Calculations on a (010) film of MgCd4Se5 (about 9 Å thick ({110} on the underlying cubic axes)) with HISS yield a calculated smallest direct gap of 2.901 eV.
Calculations on ordered Mg0.4Cd0.6S (I-4m2) with HSE12s yield a calculated smallest direct gap of 2.964 eV.
Calculations on CuInSTe (010) (Cc) (8.2 Å thick) with GW (G0W0 from r2SCAN) yield a calculated smallest direct gap of 1.904 eV.
Calculations on HLaO (110) (F-43m) (9.9 Å thick) with r2SCAN yield a calculated smallest direct gap of 3.655 eV.